DFT results

ordered PbTe0.5Se0.5 (space group P4/mmm) by PET-OMAD-S (machine-learned potential) (remark: doubtful: the cell and its end members may not have kept one structure) → energy of mixing from PbSe and PbTe in the Fm-3m structure 29.93 meV/atom